Computed values

With LAK on r2SCAN geometries, we obtain for Ge-doped GaP (F-43m, 7.7×10²⁰ cm⁻³, 3.12% of P sites substituted) (periodic dopants in charge state q = 0, undoped lattice parameters from r2SCAN, w/o SOC) (remark: not checked against measurements) a position of the L conduction-band minimum relative to E_c before doping of 0.230 eV, a change with doping in the height of the L valley above the conduction band edge of 0.001 eV, a conduction band energy at the Γ point with respect to the CBM in the pristine host of 0.665 eV and a shift of the Γ-point conduction band valley relative to E_C after doping of 0.053 eV.
Calculations on GaSb (F-43m) with Ge on 3.12% of the Ga sites (5.5×10²⁰ cm⁻³) (periodic array of neutral dopants, at the undoped r2SCAN+rVV10 lattice, no spin-orbit coupling) with LAK on r2SCAN geometries (remark: not checked against measurements) yield a position of the L conduction-band minimum relative to E_c before doping of 0.126 eV, a change with doping in the height of the L valley above the conduction band edge of 0.019 eV, an undoped-host conduction valley offset from the CBM at 0.81 along Γ→X of 0.455 eV and a doping-induced shift of the conduction band valley at 0.81 of the way from Γ to X relative to the band edge of 0.052 eV.
With DFT (r2SCAN), we obtain for Cd-doped AlSb (F-43m, 5.4×10²⁰ cm⁻³, 3.12% of Al sites substituted) (ordered neutral dopants, r2SCAN+rVV10 lattice parameters of the pristine host, spin-orbit coupling neglected) (remark: not checked against measurements) a position of the L conduction-band minimum relative to E_c before doping of 0.229 eV, a change with doping in the height of the L valley above the conduction band edge of -0.002 eV, a conduction band energy at the Γ point with respect to the CBM in the pristine host of 0.626 eV and a shift of the Γ-point conduction band valley relative to E_C after doping of 0.013 eV.